crystal & space group & case & method & remark & result \\
\hline
ordered AgAlTe$_{0.5}$S$_{1.5}$ & C2 & Te-on-S antisite (TeS), Wyckoff 4c, x = 0.25, y = 0.29, z = 0.7, in the chemical potential limit that most favors the defect & r2SCAN with HSE06 band edges & - & defect formation energy E^f for a mid-gap Fermi level 0.14 eV \\
La$_3$BiSe$_6$ & Cmc2$_1$ & (110) slab, terminated by Se over La, from the bulk band edges & HSE & - & electron affinity (EA) 3.58 eV \\
Mo0.95Pt0.05S2 & R3m & random alloy & r2SCAN+rVV10 & - & mean nearest-neighbor Mo–S bond distance 2.41 Å; mean nearest-neighbor Pt–S bond distance 2.53 Å \\
tetragonal BaTiO3 & P4mm & Ni on Ba's site & HSE & By its imaginary polar vibration the perfect crystal would distort at 0 K, and these numbers are for the undistorted form & ZPL position for electron capture by a center of charge +1 2.06 eV; Franck–Condon relaxation energy on electron trapping by the +1 charge state 0.93 eV; mean phonon energy E$_{ph}$ for capture of an electron by the +1 charge state 72 meV; lower bound on the HR factor for electron capture at charge +1 12.9; classical barrier for nonradiative electron capture in the +1 charge state 0.34 eV; luminescence peak if a centre of charge +1 captures an electron radiatively 1.12 eV \\
Y6Co2Ga & Immm & dilute Cu solute & r²SCAN & it replaces Ga; with a chemical potential of -1.67 eV for the replaced atom & enthalpy of dissolution of the solute from its elemental form -0.61 eV \\
ordered ZnTe$_{0.5}$S$_{0.5}$ & Cm & N-for-Te substitution (NTe), site at 0.43 0 0.79, multiplicity 2, Wyckoff letter a & r2SCAN with HSE06 band edges & - & (−/0) CTL above the VBM 0.05 eV; (−/0) CTL below the CBM 2.06 eV \\
Cu3Au-type CrPt$_3$ & - & (111) slab, terminated by CrPt$_3$ over CrPt$_3$ & r²SCAN & - & electron work function 5.23 eV \\
rock-salt magnesia & - & In-for-Mg substitution (InMg) & r2SCAN with HSE06 band edges & further charges may be stable & unpaired-electron count n$_{unp}$ at a net charge of +1 0.00; unpaired-electron count n$_{unp}$ at a net charge of 0 1 \\
half-Heusler TiRhSb & F-43m & (111) surface, ending in Sb over Rh and, on the other side, ending in Ti over Rh & r²SCAN & - & mean E$_{surf}$ 1.82 J m-2; mean direction-averaged surface stress (tensile positive) 0.1 N/m \\
SrAl$_4$O$_7$ (strontium dialuminate) & C2/c & Cl-for-O substitution (ClO), crystallographic site 4e, x/a = 0, y/b = 0.47, z/c = 0.25 & DD-RSH-CAM & - & (−/+) CTL above the VBM 7.28 eV; (−/+) CTL below the CBM 0.77 eV \\
CaB$_4$S$_7$ & Pmn2$_1$ & B-on-S antisite (BS), Wyckoff site 4b, x = 0.24, y = 0.84, z = 0.51 & r2SCAN with HSE06 band edges & further charges may be stable & unpaired-electron count n$_{unp}$ at a net charge of +2 1; unpaired-electron count n$_{unp}$ at a net charge of +1 0.00; unpaired-electron count n$_{unp}$ at a net charge of -1 0.00; unpaired-electron count n$_{unp}$ at a net charge of -2 1; unpaired-electron count n$_{unp}$ at a net charge of -3 0.00 \\
LaInO$_3$ (lanthanum indate) & P6$_3$/mmc & (11$\bar{2}$0) slab, terminated by LaInO$_3$ over LaInO$_3$, from the bulk band edges & r²SCAN & - & ionization potential (IP) 5.61 eV \\